DFT results

When the reaction Hf(NO3)4 → Hf(NO3)3* + NO3* at a full inhibitor layer of (dimethylamino)trimethylsilane (bound by SiMe3(NMe2) + H* → SiC3H9* + C2H7N; 2.5 per nm²), less one molecule per cell, on amorphous HfO2 with 6.7 OH per nm² (1.19 nm² cell) is calculated with rev-vdW-DF2//r²SCAN+rVV10 (remark: not checked against measurements; one patch of a glass that a learned potential made), the transition-state energy (relative to the separated reactants) is -1.39 eV, the activation barrier (from the adsorbed state) is 0.26 eV, the shift of the transition-state energy by the inhibitor (inhibited less uninhibited surface, each at its best site) is 0.36 eV and the reaction energy (from the separated reactants to the adsorbed products) is -1.65 eV.
When the reaction C7H5O2* + H* → C6H6 + CO2* at a full inhibitor layer of benzoic acid (bound by PhCOOH + OH* → C7H5O2* + H2O; 0.7 per nm²) on methylated amorphous SiO2 (a model of SiOCH), with 2.8 Si-CH3 and 1.4 OH per nm² (1.45 nm² cell) is calculated with r²SCAN+rVV10 (remark: this method missed its lab check on layers' densities and losses; one patch of a glass that a learned potential made; the slab may have a lower form), the reaction energy (to the separated products) is 2.47 eV.
When Si2Cl6 adsorbed on a full inhibitor layer of aniline (bound by aniline → C6H6N* + ½ H2; 4.5 per nm²), less one molecule per cell, on TiN(100) (clean surface) (1.78 nm² periodic slab model) is calculated with transition-state theory on r²SCAN+rVV10 (remark: not checked against measurements; it binds more strongly between the inhibitors; rates may be too high at low temperature; with estimated vibrations), the log10 of the rate constant of molecular desorption in s⁻¹ (250 °C) is 13.0.